Simulation summary

Formula, Space group, Case, Method, Remark, Result
"borophosphosilicate glass (Si28B6P4O75, B:P:Si = 3:2:14)", -, "one NH3 molecule, at one cell's lowest site, centred 2.18 Å from the nearest atom of the undisturbed glass, closest contact N to B 1.67 Å", r2SCAN on r2SCAN+rVV10 geometries, not checked against measurements; the glass is a bond-switching model, "solution energy (from the free gas, negative if bound) -0.75 eV"
the reaction CH2CH* → CH2* + CH* on Ir(211), -, -, harmonic transition-state theory on RPBE//rev-vdW-DF2, -, "log10 of the forward rate constant in s⁻¹ (200 °C) -1.9; log10 of the forward rate constant in s⁻¹ (300 °C) 0.6; log10 of the forward rate constant in s⁻¹ (400 °C) 2.4; log10 of the backward rate constant in s⁻¹ (300 °C, per site at unit coverages) -1.5"
interstitial H in amorphous In-Ga-Zn oxide (In:Ga:Zn = 2:1:2), -, "Fermi level at the conduction band minimum, against ½H2", HISS, a learned potential made the glass; not checked against measurements, "standard deviation over samples of the formation energy at the most stable site (charge +1) 0.20 eV; standard deviation over samples of the formation energy at the most stable site (charge -1, counting only the hydride at -1) 0.19 eV"
amorphous InGaZnO4 (cooled at 270 K/ps), -, "O atom (bonded to 1 In, 1 Ga and 1 Zn; to 1 In, 1 Ga and 2 Zn without the defect; 2.65 Å from the defect) at interstitial H (charge -1; as H on metal; nearest metals Zn at 1.6 Å, Ga at 2.4 Å, Ga at 2.6 Å, Zn at 3.3 Å and Zn at 3.4 Å)", r2SCAN meta-GGA, such values missed their lab check; a learned potential made the glass; usually not the lowest form at this charge; includes a lasting rearrangement of the glass, quadrupole coupling C_Q of ¹⁷O 5.19 MHz; field-gradient asymmetry η 0.40
diamond cubic Si, Fd-3m, "Au on Si's site next to In on Si's site, net spin 1 μB at charge +1 and 2 μB at charge 0", DD-r2SCAN, the spin is unsure, transition level above valence band (+1/0) 0.19 eV; transition level below conduction band (+1/0) 0.95 eV
SiCl4 on pristine cubic (bixbyite) Y2O3(111), -, "coverage 0.52 per nm², intact", rev-vdW-DF2//r2SCAN+rVV10, "not checked against measurements; at best metastable, as a reacted form is lower in r2SCAN+rVV10", adsorption energy (negative if bound) -0.64 eV
reaction Ru(EtCp)(dmpd)(g) + 4 CH3CH2OH(g) → Ru(s) + 4 CH3CHO(g) + 7 C2H4(g), -, "dmpd: 2,4-dimethylpentadienyl", CCSD(T) with measured sublimation enthalpies, -, reaction enthalpy at 298 K 5.40 eV
HfO2, Pca21, "C on O's site next to Ti on Hf's site, in its lowest form at each charge", HSE06 hybrid DFT, not checked against measurements, "relaxation volume (charge +2, Fermi level at the valence band top) 0.0 Å³; relaxation volume (charge +2, Fermi level at the conduction band bottom) 2.8 Å³; slope of the formation energy with tensile biaxial strain in the (001) plane (charge +2, Fermi level at the valence band top) 4 meV/%; slope of the formation energy with tensile strain under uniaxial stress along [100] (charge +2, Fermi level at the valence band top) 11 meV/%"
the reaction Mo(N(CH3)2)2* → Mo(N(CH3)2)* + N(CH3)2* on Mo(111), -, -, r2SCAN+rVV10//rev-vdW-DF2, the same calculation in rev-vdW-DF2 missed its lab check, activation barrier from the adsorbed reactant 0.53 eV
"aqueous InCl2(H2O)-AsH2 + OH⁻ reaction (In–As cleavage, InAs cluster model)", -, "3 further explicit waters, etchant at 1 mol/L, hydrolysis", ωB97M-V/SMD//B3LYP-D4, "this method missed its lab check; the metal has fewer neighbors than in many solids, so may react far more easily than its film; the metal may hold too few waters; ωB97M-V's barriers on metals are below measured ones", "Gibbs energy barrier at 25 °C (largest rise from the reactants or any minimum reached first) 114.9 kJ/mol; log10 of the Eyring rate per bond in s⁻¹ (25 °C, 1 mol/L of etchant) -7.3"
zinc blende GaN with Er on 50% of the cation sites, -, "stress-free, one quasi-random Ga24Er24N48 cell", r2SCAN+rVV10, not checked against measurements, energy relative to the wurtzite phase 122.4 meV per formula unit
alpha-quartz SiO2, P3221, "interstitial Ag, charge 0, spin 1/2, about C2 symmetry", HSE06 hybrid DFT, this charge is never the stable one, net spin on all the Ag atoms 0.35 electrons; net spin on all the O atoms 0.46 electrons; net spin on all the Si atoms 0.19 electrons
"hydroxylated wurtzite ZnO(0001), with 5.6 bridging OH per nm²", -, "surface Zn atom (bonded to 3 O, and to O of the adsorbate; 1.4 Å below the adsorbate-free surface's top heavy atom; one of 3 alike) beside the adsorbed product of the step OH* + MeSO3H → O3SMe* + H2O, coverage 0.92 per nm²", r2SCAN ΔSCF on r2SCAN+rVV10 geometries, "its lab check passed, but had no case like this; the slab has an unscreened polarization field; the product may have lower forms", final-state (screening) part of the Zn 2p3/2 shift (relative to the substrate's own line) 0.19 eV
the gas-phase dissociation Fe(CO)3(SMe2) → Fe(CO)3 + Me2S, -, -, ωB97M-V//ωB97X-D3(BJ), not checked against measurements; a ground state's spin is unsure, bond dissociation energy at 0 K 1.21 eV
"TiCl4 adsorbed on chlorinated α-Al2O3(0001), with 5.1 terminal Cl and 5.1 bridging OH per nm²", -, "coverage 0.73 per nm², intact", HSE06-D3//r2SCAN+rVV10, not checked against measurements, adsorption energy (negative if bound) -0.37 eV
zinc-blende AsGa, F-43m, "Mn_Ga defect, charge -1, 5 unpaired electrons", DFT (PBEsol), -, distance from Mn to As (the 4 nearest As) 2.44 Å; stretching force constant between Mn and As (the 4 nearest As) 5.8 eV/Å²
rock-salt MgO with 2 Be for Mg in 16 formula units, -, "one quasi-random cell, (001) film clamped to the lattice of NbN, space group P1, pseudocubic axes a ≤ b", r2SCAN+rVV10, this method missed its lab check; r2SCAN+rVV10 missed a lab check of how strain shifts anatase's soft mode, soft-mode frequency along a 169 cm-1; soft-mode frequency along b 137 cm-1; soft-mode frequency along c 526 cm-1; soft-mode share of the ionic permittivity along a 0.14; soft-mode share of the ionic permittivity along b 0.24; soft-mode share of the ionic permittivity along c 0.14
a-In–Ga–Zn–O with cation ratio In:Ga:Zn = 1:3:2, -, "Ga atom (bonded to 5 O; 3.63 Å from the defect) at an O vacancy holding one H (charge -1; as H on metal; the missing O was bonded to 1 In, 1 Ga and 1 Zn; nearest metals Zn at 1.5 Å, Ga at 1.6 Å, In at 2.4 Å, Ga at 3.1 Å and Zn at 3.3 Å)", LAK on r2SCAN geometries, "such values missed their lab check; a learned potential made the glass; the structure isn't a minimum in HSE06; metals trap two of the electrons, and in HSE06 such forms are almost never as stable as charge +1", quadrupole coupling C_Q of ⁷¹Ga -23.4 MHz
Pca2₁ Hf0.5Zr0.5O2 with 3.12% Ga on cation sites and 1.56% F on anion sites, -, "stress-free, one quasi-random Zr16Hf15GaO63F cell, lowest unconstrained path found for polarization reversal in 32 formula units", r2SCAN+rVV10, not checked against measurements; its saddle is one of uniform reversal, switching barrier 49.2 meV per formula unit
PtSi, Pnma, interstitial Si, r2SCAN + defect scattering theory, "not checked against measurements; the crystal distorts easily, so it may depend on the cell; a host atom left its site as it relaxed", residual resistivity in the dilute limit (averaged over directions) 47.6 μΩ cm per at.%
Si–O bond cleavage by aqueous HF2⁻ in the low-k organosilicate cluster model Si(CH3)(OH)2-OSi(OH)3, -, "3 further explicit waters, etchant at 1 mol/L, associative path", ωB97M-V/SMD//B3LYP-D4, this method missed its lab check; the change with temperature is unreliable, "Gibbs energy barrier at 80 °C (largest rise from the reactants or any minimum reached first) 57.4 kJ/mol; log10 of the Eyring rate per bond in s⁻¹ (80 °C, 1 mol/L of etchant) 4.4"
amorphous SiOₓ with x = 1.75 (modelled as Si40O70), -, "reaction Si-O + H2O → Si-OH + H-O of one molecule with one Si-O bond, mean over 3 typical bonds", rev-vdW-DF2 on r2SCAN+rVV10 geometries, the same calculation in r2SCAN+rVV10 missed its lab check on reaction energies; the glass is a bond-switching model, "reaction energy (from the free gas and the empty glass, negative if favourable) 0.71 eV"
an O vacancy in amorphous In2O3, -, 180-atom sample no. 5, HSE06 + transition-state theory with r2SCAN prefactors, a learned potential made the glass; not checked against measurements, "activation energy of the defect's diffusivity (charge +2, 100 to 400 °C) 1.14 eV; log10 of the diffusivity's Arrhenius prefactor in cm²/s (charge +2, 100 to 400 °C) -1.7"
a (001) superlattice of anatase TiO2 and GeO2, -, "3 and 1 cation planes in turn, stress-free, space group P-4m2, the ideal anatase cell's axes a ≤ b, single domain at 0 K and fixed strain", DFT (PBEsol), the same calculation in r2SCAN+rVV10 missed its lab check, mean static permittivity 29.5; static permittivity normal to the layers 18.2; static permittivity along a 35.2; static permittivity along b 35.2; static permittivity along c 18.2